amorphous 5:1:3 indium-gallium-zinc oxide, 24 Zn atoms, undefected host, quenched structure no. 5
functional: r²SCAN with semicore states
remark: such values missed their lab check; a learned potential made the glass
mean size of the quadrupole coupling C_Q of ⁶⁷Zn (over all): 21.0 MHz
mean size of the quadrupole coupling C_Q of ⁶⁷Zn (over the 17 bonded to 4 O): 21.9 MHz
mean size of the quadrupole coupling C_Q of ⁶⁷Zn (over the 7 bonded to 5 O): 19.0 MHz

amorphous In-Zn mixed oxide with a molar In-to-Zn ratio of 1:2, without defects
functional: r2SCAN meta-GGA
remark: such values missed their lab check; a learned potential made the glass
mean size of the quadrupole coupling C_Q of ⁶⁷Zn (highest of 7 quenched samples): 22.1 MHz
scatter (1σ) of the mean size of the quadrupole coupling C_Q of ⁶⁷Zn (over 7 quenched samples): 1.0 MHz